Calculated properties

Task: estimate the optB88-vdW//rev-vdW-DF2 result for atomic F adsorbed on Mo(321) (remark: the same calculation in rev-vdW-DF2 missed its lab check on binding energies).
Answer: harmonic free energy of adsorption at 10 Pa (200 °C) -4.77 eV, harmonic free energy of adsorption at 10 Pa (300 °C) -4.56 eV and harmonic free energy of adsorption at 10 Pa (400 °C) -4.35 eV

Q: What does rev-vdW-DF2 give for SiH2F2 adsorbed on the Si-terminated (10-11) surface of hexagonal MoSi2 (remark: this method missed its lab check on binding energies)?
A: The harmonic free energy of adsorption at 10 Pa (200 °C) is 0.83 eV, the harmonic free energy of adsorption at 10 Pa (300 °C) is 1.04 eV and the harmonic free energy of adsorption at 10 Pa (400 °C) is 1.25 eV.

Task: estimate the rev-vdW-DF2 result for SiI3CH2CHCH2 adsorbed on CoSi(100) exposing both Co and Si atoms (remark: this method missed its lab check on binding energies).
Answer: harmonic free energy of adsorption at 10 Pa (200 °C) -0.82 eV, harmonic free energy of adsorption at 10 Pa (300 °C) -0.49 eV and harmonic free energy of adsorption at 10 Pa (400 °C) -0.17 eV

Q: What does optB88-vdW//rev-vdW-DF2 give for adsorbed F atom on IrAl(110) with mixed Al–Ir termination (remark: the same calculation in rev-vdW-DF2 missed its lab check on binding energies)?
A: The harmonic free energy of adsorption at 10 Pa (200 °C) is -3.61 eV, the harmonic free energy of adsorption at 10 Pa (300 °C) is -3.41 eV and the harmonic free energy of adsorption at 10 Pa (400 °C) is -3.21 eV.

Task: estimate the RPBE//rev-vdW-DF2 result for atomic Br adsorbed on Mo/N-terminated β-Mo2N(001) (remark: the same calculation in rev-vdW-DF2 missed its lab check on binding energies).
Answer: harmonic free energy of adsorption at 10 Pa (200 °C) -2.33 eV, harmonic free energy of adsorption at 10 Pa (300 °C) -2.13 eV and harmonic free energy of adsorption at 10 Pa (400 °C) -1.93 eV

Q: What does optB88-vdW//rev-vdW-DF2 give for the HF/W(110) adsorption system (remark: the same calculation in rev-vdW-DF2 missed its lab check on binding energies)?
A: The harmonic free energy of adsorption at 10 Pa (200 °C) is 0.63 eV, the harmonic free energy of adsorption at 10 Pa (300 °C) is 0.83 eV and the harmonic free energy of adsorption at 10 Pa (400 °C) is 1.02 eV.

Task: estimate the optB88-vdW//rev-vdW-DF2 result for O2 adsorbed on Ru(0001) (remark: the same calculation in rev-vdW-DF2 missed its lab check on binding energies; some starts fell apart, so it may be short-lived).
Answer: harmonic free energy of adsorption at 10 Pa (200 °C) 0.13 eV, harmonic free energy of adsorption at 10 Pa (300 °C) 0.36 eV and harmonic free energy of adsorption at 10 Pa (400 °C) 0.59 eV

Task: estimate the optB88-vdW//rev-vdW-DF2 result for HF adsorbed on Ir(111) (remark: the same calculation in rev-vdW-DF2 missed its lab check on binding energies).
Answer: harmonic free energy of adsorption at 10 Pa (200 °C) 0.70 eV, harmonic free energy of adsorption at 10 Pa (300 °C) 0.87 eV and harmonic free energy of adsorption at 10 Pa (400 °C) 1.05 eV

Task: estimate the rev-vdW-DF2 result for adsorbed F atom on RhAl(110) with mixed Al–Rh termination (remark: this method missed its lab check on binding energies).
Answer: harmonic free energy of adsorption at 10 Pa (200 °C) -3.77 eV, harmonic free energy of adsorption at 10 Pa (300 °C) -3.58 eV and harmonic free energy of adsorption at 10 Pa (400 °C) -3.38 eV

Task: estimate the r²SCAN+rVV10//rev-vdW-DF2 result for EtCpH adsorbed on Ru/Si-terminated CsCl-type RuSi(110) (EtCpH: 1-ethylcyclopentadiene) (remark: the same calculation in rev-vdW-DF2 missed its lab check on binding energies).
Answer: harmonic free energy of adsorption at 10 Pa (200 °C) -0.12 eV, harmonic free energy of adsorption at 10 Pa (300 °C) 0.18 eV and harmonic free energy of adsorption at 10 Pa (400 °C) 0.48 eV

Q: What does RPBE//rev-vdW-DF2 give for AlI adsorbed on Al-terminated γ-TiAl(110) (remark: the same calculation in rev-vdW-DF2 missed its lab check on binding energies)?
A: The harmonic free energy of adsorption at 10 Pa (200 °C) is -0.88 eV, the harmonic free energy of adsorption at 10 Pa (300 °C) is -0.64 eV and the harmonic free energy of adsorption at 10 Pa (400 °C) is -0.39 eV.

Task: estimate the rev-vdW-DF2 result for MoF4 adspecies on the Si termination of Mo5Si3(110) (remark: this method missed its lab check on binding energies).
Answer: harmonic free energy of adsorption at 10 Pa (200 °C) -1.08 eV, harmonic free energy of adsorption at 10 Pa (300 °C) -0.77 eV and harmonic free energy of adsorption at 10 Pa (400 °C) -0.47 eV

Task: estimate the RPBE//rev-vdW-DF2 result for atomic F adsorbed on Ni-terminated δ-Ni2Si(100) (axes b < a < c) (remark: the same calculation in rev-vdW-DF2 missed its lab check on binding energies).
Answer: harmonic free energy of adsorption at 10 Pa (200 °C) -3.26 eV, harmonic free energy of adsorption at 10 Pa (300 °C) -3.06 eV and harmonic free energy of adsorption at 10 Pa (400 °C) -2.86 eV

Q: What does r²SCAN+rVV10//rev-vdW-DF2 give for HCHO adspecies on the Si termination of CoSi2(111) (remark: the same calculation in rev-vdW-DF2 missed its lab check on binding energies)?
A: The harmonic free energy of adsorption at 10 Pa (200 °C) is -0.15 eV, the harmonic free energy of adsorption at 10 Pa (300 °C) is 0.12 eV and the harmonic free energy of adsorption at 10 Pa (400 °C) is 0.38 eV.

Task: estimate the RPBE//rev-vdW-DF2 result for PF3 adspecies on the Si termination of Mo3Si(110) (remark: the same calculation in rev-vdW-DF2 missed its lab check on binding energies).
Answer: harmonic free energy of adsorption at 10 Pa (200 °C) 0.41 eV, harmonic free energy of adsorption at 10 Pa (300 °C) 0.66 eV and harmonic free energy of adsorption at 10 Pa (400 °C) 0.90 eV

Q: What does rev-vdW-DF2 give for the CO2/Rh(111) adsorption system (remark: this method missed its lab check on binding energies)?
A: The harmonic free energy of adsorption at 10 Pa (200 °C) is 0.77 eV, the harmonic free energy of adsorption at 10 Pa (300 °C) is 0.96 eV and the harmonic free energy of adsorption at 10 Pa (400 °C) is 1.14 eV.

Task: estimate the RPBE//rev-vdW-DF2 result for AlH2(N(CH3)2)* on mixed Al/Ni-terminated NiAl(110) (remark: the same calculation in rev-vdW-DF2 missed its lab check on binding energies).
Answer: harmonic free energy of adsorption at 10 Pa (200 °C) 0.01 eV, harmonic free energy of adsorption at 10 Pa (300 °C) 0.29 eV and harmonic free energy of adsorption at 10 Pa (400 °C) 0.57 eV

Q: What does r²SCAN+rVV10//rev-vdW-DF2 give for adsorbed Cl atom on CoAl(110) with mixed Al–Co termination (remark: the same calculation in rev-vdW-DF2 missed its lab check on binding energies; the slab's lower magnetic state isn't used)?
A: The harmonic free energy of adsorption at 10 Pa (200 °C) is -2.98 eV, the harmonic free energy of adsorption at 10 Pa (300 °C) is -2.77 eV and the harmonic free energy of adsorption at 10 Pa (400 °C) is -2.56 eV.

Task: estimate the rev-vdW-DF2 result for SiCl4 adsorbed on the TiSi2 (131) facet terminated by silicon and titanium (C54 structure, a axis shortest, c axis longest) (remark: this method missed its lab check on binding energies).
Answer: harmonic free energy of adsorption at 10 Pa (200 °C) 0.39 eV, harmonic free energy of adsorption at 10 Pa (300 °C) 0.62 eV and harmonic free energy of adsorption at 10 Pa (400 °C) 0.85 eV

Q: What does RPBE//rev-vdW-DF2 give for SiH3Cl adsorbed on Ti5Si3(0001) exposing both Si and Ti atoms (remark: the same calculation in rev-vdW-DF2 missed its lab check on binding energies; its magnetic state may differ from rev-vdW-DF2's; the program warned about an electronic state)?
A: The harmonic free energy of adsorption at 10 Pa (200 °C) is -0.46 eV, the harmonic free energy of adsorption at 10 Pa (300 °C) is -0.20 eV and the harmonic free energy of adsorption at 10 Pa (400 °C) is 0.05 eV.

Q: What does rev-vdW-DF2 give for CH2CCHCCH on the Si-terminated PtSi(011) surface (axes b < a < c) (remark: this method missed its lab check on binding energies)?
A: The harmonic free energy of adsorption at 10 Pa (200 °C) is -1.84 eV, the harmonic free energy of adsorption at 10 Pa (300 °C) is -1.54 eV and the harmonic free energy of adsorption at 10 Pa (400 °C) is -1.25 eV.

Q: What does r²SCAN+rVV10//rev-vdW-DF2 give for SiCl3OC(CH3)(CHC(CH3)(O))* on mixed Ni/Si-terminated NiSi(111) (remark: the same calculation in rev-vdW-DF2 missed its lab check on binding energies; a lower, chelated state may have been missed)?
A: The harmonic free energy of adsorption at 10 Pa (200 °C) is -0.84 eV, the harmonic free energy of adsorption at 10 Pa (300 °C) is -0.53 eV and the harmonic free energy of adsorption at 10 Pa (400 °C) is -0.22 eV.

Task: estimate the optB88-vdW//rev-vdW-DF2 result for CpH adsorbed on Al-terminated Al3Ti(110) (remark: the same calculation in rev-vdW-DF2 missed its lab check on binding energies).
Answer: harmonic free energy of adsorption at 10 Pa (200 °C) 0.43 eV, harmonic free energy of adsorption at 10 Pa (300 °C) 0.69 eV and harmonic free energy of adsorption at 10 Pa (400 °C) 0.95 eV

Q: What does rev-vdW-DF2 give for CH2NH on the Si-terminated IrSi(011) surface (axes b < a < c) (remark: this method missed its lab check on binding energies)?
A: The harmonic free energy of adsorption at 10 Pa (200 °C) is -0.31 eV, the harmonic free energy of adsorption at 10 Pa (300 °C) is -0.03 eV and the harmonic free energy of adsorption at 10 Pa (400 °C) is 0.24 eV.

Task: estimate the rev-vdW-DF2 result for the C(CHCH3)CHCHCHCH ring adsorbed on Ni(111) (remark: this method missed its lab check on binding energies).
Answer: harmonic free energy of adsorption at 10 Pa (200 °C) -1.42 eV, harmonic free energy of adsorption at 10 Pa (300 °C) -1.12 eV and harmonic free energy of adsorption at 10 Pa (400 °C) -0.83 eV

Q: What does r²SCAN+rVV10//rev-vdW-DF2 give for SiH3N(CH3)2 adsorbed on Si-terminated ZrSi2(021) (axes c < a < b) (remark: the same calculation in rev-vdW-DF2 missed its lab check on binding energies)?
A: The harmonic free energy of adsorption at 10 Pa (200 °C) is 0.22 eV, the harmonic free energy of adsorption at 10 Pa (300 °C) is 0.52 eV and the harmonic free energy of adsorption at 10 Pa (400 °C) is 0.81 eV.

Q: What does optB88-vdW//rev-vdW-DF2 give for CH3NCH2 adsorbed on Sc/Si-terminated ScSi(010) (axes c < a < b) (remark: the same calculation in rev-vdW-DF2 missed its lab check on binding energies; the program warned about an electronic state)?
A: The harmonic free energy of adsorption at 10 Pa (200 °C) is -0.60 eV, the harmonic free energy of adsorption at 10 Pa (300 °C) is -0.35 eV and the harmonic free energy of adsorption at 10 Pa (400 °C) is -0.10 eV.

Q: What does r²SCAN+rVV10//rev-vdW-DF2 give for Cl adatom on Si-terminated NiSi2(111) (remark: the same calculation in rev-vdW-DF2 missed its lab check on binding energies)?
A: The harmonic free energy of adsorption at 10 Pa (200 °C) is -2.70 eV, the harmonic free energy of adsorption at 10 Pa (300 °C) is -2.50 eV and the harmonic free energy of adsorption at 10 Pa (400 °C) is -2.30 eV.

Task: estimate the r²SCAN+rVV10//rev-vdW-DF2 result for TaBr4 adsorbed on Si-terminated TaSi2(10-12) (remark: the same calculation in rev-vdW-DF2 missed its lab check on binding energies).
Answer: harmonic free energy of adsorption at 10 Pa (200 °C) -1.60 eV, harmonic free energy of adsorption at 10 Pa (300 °C) -1.31 eV and harmonic free energy of adsorption at 10 Pa (400 °C) -1.02 eV